crystal	space group	case	theory	remark	result
(101̄0)-oriented InCuLu surface	P6̄2m	6.3 Å thick	AM05	-	electronic density of states near the Fermi level (within about 0.2 eV) 0.833 states/eV per atom
In₂AgAu₆	P4₂/mnm	-	PET-OMAD-S (machine-learned potential)	without LO-TO splitting	highest-frequency Γ mode without LO–TO splitting 146 cm⁻¹
(0 0 1)-oriented Y₂Mg surface	Cmcm	5.4 Å thick	DFT-HSE06	-	calculated band-gap energy 0.00 eV
Ga₃In₅P₆Sb₂	Fmm2	neutral Cu interstitial defect (Cuᵢ), relative to the pure elements, supercell of 32 atoms	vdW-DF	doubtful: it includes the strain energy of another functional's geometry	defect formation enthalpy ΔHf 2.17 eV
L21 InPd₂Sc	-	-	DFT-PBEsol	-	V/N 17.1 Å3/atom
GaV₄MgC₂	P6̄m2	-	HSEsol	-	calculated band-gap energy 0.00 eV
Ca₂BaPSb	P4mm	-	DFT-PBEsol	-	C44 7.49 GPa; Poisson's ratio from the Hill-averaged bulk and shear moduli 0.324; speed of sound (longitudinal, polycrystalline) 3.602 km/s; transverse sound velocity vt of the polycrystalline aggregate 1.839 km/s; Debye temperature from elastic constants 184.5 K
bixbyite-type divanadium trioxide	-	Mn atom occupying a vanadium lattice site (Mn_V) (site 1 of 2), 1/16 substitution	DFT-r2SCAN	-	electronic density of states near the Fermi level (within about 0.4 eV) 0.421 states/eV per atom; electron spin polarization in an energy window around EF 99.99 %; M_tot per cell 34 Bohr magnetons; maximum site-projected spin moment 4.139 Bohr magnetons
Y6MnAs2	P-62m	(10-10) surface, 13.5 Å film	DFT-HSE06	-	electronic density of states near the Fermi level (within about 0.2 eV) 0.413 states/eV per atom; electron spin polarization in an energy window around EF -2.15 %; maximum site-projected spin moment 4.128 Bohr magnetons
tetragonal dichromium boride	-	Mn atom occupying a Cr lattice site (Mn_Cr), 1/16 substitution	DFT-r2SCAN	-	cell length a 5.104 Å; cell parameter along the c axis 4.232 Å; mean distance between the dopant and its 15 nearest neighbours 2.500 Å; per-atom volume change ΔV/V0 -0.474 %
NiPdGe	P4/nmm	-	vdW-DF-cx	-	electronic density of states near the Fermi level (within about 0.4 eV) 0.234 states/eV per atom
NiZn2Al6	P-62m	(10-10) surface, 11.9 Å film	DFT-HSE06	doubtful: it includes the strain energy of another functional's geometry	surface energy 0.89 J/m²
CdAu₂MgBa	C2	-	DFT-PBEsol	-	electronic density of states near the Fermi level (within about 0.4 eV) 0.483 states/eV per atom
(112̄0)-oriented GaPtTi surface	P6₃/mmc	8.7 Å thick	TM	-	workfunction 4.84 eV
(1 0 0)-oriented PtFe₂Mn surface	I4/mmm	7.2 Å thick	HSE12s	not the ground state	magnetic moment 2.82 μB per atom
RhTi₂C	R3̄m	S atom occupying a C lattice site (S_C), 1/7 substitution	DFT-PBEsol	-	substitution energy E_sub -0.22 eV
(0 0 1)-oriented IrAsTe surface	P2₁3	9.2 Å thick	BLYP	doubtful: the gap is so narrow that the bands may be crossed or inverted	calculated min. direct gap 0.338 eV
germylpotassium	P2₁/m	In atom occupying a Ge lattice site (In_Ge), 1/6 substitution	HSE03	-	calculated HOMO-LUMO energy gap ΔEHL 0.992 eV; M_tot per cell 1 Bohr magnetons; maximum site-projected spin moment 0.038 Bohr magnetons
Au₂MgCa	P4/mmm	-	DFT-r2SCAN	-	electronic density of states near the Fermi level (within about 0.2 eV) 0.401 states/eV per atom; mean magnitude of the group velocity on the Fermi surface 8.169 10⁵ m/s
Pt₈Sb	C2/m	-	WC	-	calculated band-gap energy 0.00 eV
BiSnSbTe₄	-	neutral Sn antisite on the Sb site (Sn_Sb) in a sheet, 28 atoms per supercell	r2SCAN+D3(BJ)-ATM	doubtful	workfunction 5.04 eV
VMoSeTe₃	C2/m	2D sheet, 4 monolayers	r2SCAN+rVV10	-	workfunction 5.03 eV
Ca3Ni2Ga4	C2/m	(010) surface, 6.4 Å film	DFT-r2SCAN	-	calculated band-gap energy 0.00 eV
ZnMg₄STe₂Se₂	P1	-	r2SCAN-L	-	conduction-band effective mass 0.21 m_0
Al₂In₃NP₄	Cm	-	DFT-PBEsol	-	conduction-band effective mass 0.09 m_0
Zn5S3Te2	R3m	P substituting for S (site 3 of 3), 1 in 12	DFT-r2SCAN	-	substitution energy E_sub 1.63 eV
Co₂Fe₃	P4/mmm	-	DFT-r2SCAN	-	cell length a 2.835 Å; cell parameter along the c axis 14.25 Å; calculated density 8.278 g/cc; mean nearest-neighbor separation 2.454 Å; shortest interatomic distance 2.445 Å
Ta2O5	Cmmm	Ce substituting for Ta, 1 in 12	DFT-PBEsol	-	substitution energy E_sub 1.91 eV
Ti2Co3Al	Cmmm	Ta substituting for Ti, 1 in 8	vdW-DF-C09	-	electronic density of states near the Fermi level (within about 0.4 eV) 0.911 states/eV per atom; electron spin polarization in an energy window around EF 8.66 %; M_tot per cell 6.382 Bohr magnetons; maximum site-projected spin moment 0.601 Bohr magnetons
Ni₃Fe₅B₄	Amm2	neutral Fe antisite on the Ni site (Fe_Ni) (next to 4 B, 5 Fe and 6 Ni), relative to the pure elements, supercell of 36 atoms	DFT-PBEsol	-	defect formation enthalpy ΔHf -0.21 eV
IrNbTa₂	P4₂/mmc	-	HSE12s	-	electronic density of states near the Fermi level (within about 0.4 eV) 0.431 states/eV per atom
Zn₃AuPt₂Y₃	-	(101̄0) thin film, slab thickness of about 13 Å	DFT-PBEsol	-	cell length a 3.797 Å; cell parameter along the b axis 7.262 Å; mean nearest-neighbor separation 2.728 Å; thickness d from the bottommost to the topmost atom 11.08 Å